Computed values

Task: estimate the GGA-PBE result for NiCu5Ti4 (space group P4/mmm, #123).
Answer: formation energy 0.0 eV per atom

Task: estimate the GGA-PBEsol result for Al2CuRh (space group P4/mmm, #123).
Answer: formation energy -0.7 eV per atom